HfSiO4 in I41/amd was studied in r²SCAN, where its length of lattice vector a equals 6.556 Å, its c-axis lattice parameter equals 5.966 Å, its density ρ equals 7.009 g/cc and its average nearest-neighbor distance equals 1.704 Å. As measured, it has a = 6.58, c = 5.98 Å (hafnon, zircon type, X-ray diffraction) and a density of 6.97 g/cm³ (hafnon (zircon type)).